Compound; Case; Method; Remark; Minimum bond distance r_min(Ru–H) [Å]; Length of the longest ruthenium–hydrogen bond [Å]; Shortest Ru-Ru bond distance [Å]; Longest Ru-Ru bond distance [Å]
ruthenium (0001) bearing a complete H adlayer in the fcc positions; "surface Ru atom (bonded to 2 H and 9 Ru; level with the adsorbate-free surface's top heavy atom; one of 3 alike) beside reacted NEt3 (turned into C6H16N (with H from the slab, with no bond to the surface)), coverage 0.99 × 10¹⁴ cm⁻²"; r2SCAN+rVV10; other products may be lower; 1.89; 1.90; 2.58; 2.72